Simulation summary

H_i in hexagonal La2O3 (charge 0, spin 1/2, about D3d symmetry, nucleus: La with 7 O at 2.37 to 2.74 Å and 1 H at 2.74 Å, 2.74 Å from the atom with the most spin, mean of 6 alike) was studied in HSE (remark: this charge is never the stable one; the isotropic part lacks core polarization), where its eigenvalue of the ¹³⁹La hyperfine interaction tensor with the smallest absolute value equals -18.1 MHz, its principal ¹³⁹La hyperfine coupling of second-largest magnitude equals -19.6 MHz and its largest-magnitude principal value of the ¹³⁹La hyperfine tensor equals -19.6 MHz.